First-principles data

## beta-AuTi₃
DFT-r2SCAN results
formation energy from the elements: -0.39 eV atom⁻¹

## BiGdSe₃ in Pnma, No. 62
r2SCAN+rVV10 results
magnetic moment per atom: 0.00 μ_B/atom

## Cd₁₄La₂Pd₃ in R3̄m, No. 166
DFT-r2SCAN results
crystallographic density Dx: 8.85 g/cm3
E_compound − E_competing phases: -10 meV atom⁻¹
cohesive energy: 2.22 eV atom⁻¹
DOS at the Fermi level: 0.45 per eV per atom

## CrTaO4 in Cmmm
r2SCAN+U results
cell volume per atom: 10.9 Å³ per atom